Computed values

Ca5Bi3O12 (P-62m) by GGA-PBEsol => mean density of states in a window of roughly ±0.4 eV centred on E$_{F}$ 0.159 states/eV per atom